Q: What does PBEsol ΔSCF on r²SCAN geometries give for a Si atom (bonded to 3 O at 1.61 to 1.71 Å and 1 Si at 2.46 Å; 1.5 Å from the defect's centre; 3.0 Å into the amorphous SiO2 from the electrode's outer plane) at an O vacancy (3.9 Å into the amorphous SiO2 from the electrode's outer plane) in a stack of a-SiO<sub>2</sub> between two TiN(001) contacts (1.7 extra O/nm²) (remark: atoms' shifts narrowly missed their lab check; one small model of the interface; the oxide's binding energies are probably too high)?
A: The core-level Si 2p binding energy (from the Fermi level, calibrated to one measured line) is 102.29 eV.